Simulation summary

With MACE-MPA-0 (machine-learned potential), we obtain for substitutional Na (NaRb) in rubidium (Rb) (space group Im-3m) (1 in every 32 substituted) a substitution energy of 0.16 eV.
With PET-OMat-S (machine-learned potential), we obtain for Zn substituting for Ag (ZnAg) (site 3 of 3) in dyscrasite (Ag3Sb) (space group Pmm2) (1 in every 24 substituted) a substitution energy of 0.13 eV.
With PET-OMat-S (machine-learned potential), we obtain for Se substituting for I in a sheet of ZnI2 (1 in 24) a substitution energy of 1.22 eV.
Calculations on Sb substituting for Te (SbTe) (next to 3 Mo) in ordered W0.5Mo0.5Te2 (space group P-6m2) (1 in every 16 substituted) with MS2 (remark: doubtful: it includes the strain energy of another functional's geometry) yield a substitution energy of 1.17 eV.
With DFT-LDA, we obtain for Ge substituting for N (GeN) (next to 5 Sc and 1 Y) in yttrium scandium nitride YSc2N3 (space group Cmcm) (1 in every 12 substituted) (remark: doubtful: it includes the strain energy of another functional's geometry) a substitution energy of 6.19 eV.
Calculations on F substituting for O (next to 2 Ga) in InGaO3 (space group R32) (1 in 24) with GGA-PBEsol yield a substitution energy of 0.17 eV.
Calculations on C substituting for N (CN) (next to 2 In and 4 Sc) in ordered Sc0.75In0.25N (space group Cmmm) (1 in every 16 substituted) with DFT-LDA yield a substitution energy of 4.24 eV.
With GGA-PBE, we obtain for N substituting for C (NC) (next to 3 Si and 1 Ta) in WTaSi2C4 (space group P3m1) (1 in every 16 substituted) a substitution energy of -1.32 eV.
With PET-OMat-S (machine-learned potential), we obtain for Sb substituting for Te (SbTe) (site 3 of 3) in Ti4S2Se3Te3 (space group P3m1) (1 in every 9 substituted) (remark: doubtful: it includes the strain energy of another functional's geometry) a substitution energy of 1.05 eV.
Calculations on Ga substituting for Cd in ZnCdGeSiO6 (space group R3) (1 in 4) with DFT-LDA (remark: doubtful: it includes the strain energy of another functional's geometry) yield a substitution energy of 0.50 eV.
With MACE-MPA-0+D3(BJ) (machine-learned potential), we obtain for Bi substituting for Se in Mo2S3Se (space group P-3m1) (1 in 6) a substitution energy of 1.61 eV.
With PET-OMat-S (machine-learned potential), we obtain for Pb substituting for Al (PbAl) in scandium aluminate (ScAlO3) (space group R32) (1 in every 8 substituted) a substitution energy of 6.48 eV.